Simulation summary

crystal, symmetry, case, theory, computed band gap [eV]
Y3GeC, Cmcm, "(100) surface, 3.7 Å film", DFT-LDA, 0.0